Sc2ReSi2 [C2/m, No. 12] by r2SCAN meta-GGA => shear elastic modulus 71 GPa, Young modulus 180 GPa
Ti10N13 [C2/m] by r2SCAN meta-GGA => shear elastic modulus 139 GPa, Young modulus 345 GPa
LaAlN2 [Pnma, No. 62] by r2SCAN meta-GGA => mean atomic volume 14.5 Å³ per atom
Sr16ThHf15O48 [P-1, No. 2] by r²SCAN0 => mean atomic volume 13.7 Å³ per atom
Ti4V5 [I4/mmm] by DFT (PBEsol) => mean atomic volume 14.4 Å³ per atom
Ga2Al4O9 [P-3c1, No. 165] by an optimally tuned hybrid (PBE-based) => short-range HFX fraction αSR (tuned) 31.7 %, WF spread Ω for the orbital used to tune the hybrid 0.90 Å²
Pb2TiO4 [P42/mbc] by r2SCAN meta-GGA => mean atomic volume 16.3 Å³ per atom
La2Sc3O7(010) [C2/m, No. 12] by r2SCAN meta-GGA => vacuum work function 2.60 eV
Bi4Cu4S9 [Pnma] by r2SCAN meta-GGA => enthalpy of formation -0.35 eV/atom
Mg8Hg22BeRhSe32 [P1] by r²SCAN+rVV10 => largest site-resolved magnetic moment 1.62 μ_B, μ_0M_s 0.00 T, energy by which FM order is favored over the best competing order -6 meV per magnetic atom
Zr12Au4C9Bi6(0001) [P-3, No. 147] by r2SCAN meta-GGA => meta-GGA (r2SCAN) adsorption energy for *F 0.80 eV
NaBi2FeO6 [R3, No. 146] by r²SCAN+U+rVV10 => net magnetization 0.00 μB/atom